{"formula": "amorphous SiO2 with 1.4 free OH per nm²", "case": "one impact of a neutral 25 eV H atom, incident along the normal, aimed at a point 0.1 Å from the highest Si atom, on a line that passes 1.28 Å from O at the top and 1.96 Å from H 0.1 Å above the top, slab at 0 K, depths below the host's highest atom, negative above it", "xc": "r2SCAN molecular dynamics", "remark": "the pseudopotentials make the closest collision's repulsion too low; one trajectory, not a mean; a learned potential made the glass", "net potential-energy increase ΔEp after 5.7 fs [eV]": 5.01, "net potential-energy increase ΔEp after 6.8 fs [eV]": 1.08, "net potential-energy increase ΔEp after 7.7 fs [eV]": 0.61, "net potential-energy increase ΔEp after 8.7 fs [eV]": 0.75, "net potential-energy increase ΔEp after 9.7 fs [eV]": 1.07, "net potential-energy increase ΔEp after 50 fs [eV]": 1.72}
{"formula": "gas-phase dissociative electron attachment e⁻ + (CH2SiH2)2 → C2H7Si2 (SMILES [CH]1[SiH2]C[SiH2]1) + H⁻", "case": "parent molecule: 1,3-disilacyclobutane", "xc": "ωB97M-V//ωB97X-D3(BJ)", "remark": "not checked against measurements", "thermochemical threshold Eth(0 K) [eV]": 3.43}